PBEsol gives ordered HgSe₀.₅Te₀.₅ (No. 26) a heat of formation of -0.16 eV/atom.
optB86b-vdW gives Mg₂OsRuO₈ (No. 3) (remark: doubtful: it includes the strain energy of another functional's geometry) a heat of formation of -1.70 eV/atom.
RPA@r2SCAN predicts that TiCrC2 (R3m) has a heat of formation of -0.41 eV/atom.
PBEsol gives yttrium sesquioxide (No. 194) a heat of formation of -3.58 eV/atom. In experiments on Y2O3 (Ia-3), the formation enthalpy is -1905.3 kJ/mol (298 K).
LDA predicts that InGaAsP (No. 9) has a heat of formation of -0.28 eV/atom.
PET-OMAD-S (machine-learned potential) predicts that Al₄PAs₂Sb (No. 160) has a heat of formation of -0.35 eV/atom.
HSE06 predicts that Zr₂SnN (No. 160) has a heat of formation of -1.19 eV/atom.
PET-OMat-S+D3(BJ) (machine-learned potential) predicts that cobalt sulfoantimonide (No. 29) has a heat of formation of -0.50 eV/atom.